Calculated properties

Formula  System  Method  Remark  Binding energy of the defect to the domain wall, positive for attraction [eV]  Magnitude of the defect energy difference between the two domains [eV]
O on the N site at the 180° domain boundary on the (21-30) plane in wurtzite AlN  +4% biaxial basal-plane strain, IDB* whose step shifts kinks spaced 2½ cells apart, defect in charge state +1, 83 Å² of boundary per defect  r2SCAN on r2SCAN+rVV10 geometries  not checked against measurements; uncorrected for its images' field, which can attract the wall  0.101  0.000
substitutional N_O defect at the (110) 180° domain wall of Pca2_1 Hf0.5Zr0.5O2  with the tetragonal pattern reversed and the polar layers in register, cations ordered in planes that alternate along c, charge -1, defect at (0.25, 0.25, 0.25) of the non-polar parent's cell, 4-fold O site, one defect per 74 Å² of wall  HSE06 on r2SCAN+rVV10 geometries  not checked against measurements; uncorrected for its images' field, which can attract the wall  -0.013  0.026
V_O point defect at the 180° DW on (010) in o-HfO2 (Pca2_1)  defect with charge 0 at (0.25, 0.75, 0.25) of the nonpolar parent unit cell, 3-coordinate oxygen site, one per 53 Å² of a Pbca-like wall that reverses the tetragonal pattern and keeps the polar layers in register  r2SCAN on r2SCAN+rVV10 geometries  not checked against measurements  0.013  0.000
(Si_Al, C_N) defect pair at the 180° domain wall parallel to (21-30) in hexagonal wurtzite AlN  an IDB* broken by a kink at every 2.5 cells, which steps forward by shifting these kinks along, carrying one defect of charge 0 on every 82 Å² of wall, placed at (0.333, 0.667, 0) and (0.333, 0.667, -0.5) in the cell of the non-polar parent  PBEsol on r2SCAN+rVV10 geometries  not checked against measurements  0.100  0.704